First-principles data

3C-SiC, oxygen–vacancy complex (O_{C}–V_{Si}), 3C polytype, charge +1, spin 3/2, about C3v symmetry, nucleus: C with 4 Si at 1.88 to 1.89 Å, 2.91 Å from the atom with the most spin, mean of 3 alike
functional: HSE
remark: a state with opposed spins is lower; not HSE06's ground state
¹³C hyperfine tensor eigenvalue with the smallest absolute value: 4.35 MHz
intermediate-magnitude principal value of the ¹³C hyperfine tensor: 4.39 MHz
largest-magnitude principal component of the carbon-13 HFC tensor: 9.30 MHz
core spin-polarisation contribution to the ¹³C Fermi contact term: -1.58 MHz